Q: What does DFT-LDA give for In2SbBi (P4mm) (remark: doubtful)?
A: The DOS within ~0.2 eV of EF is 0.279 states/eV per atom.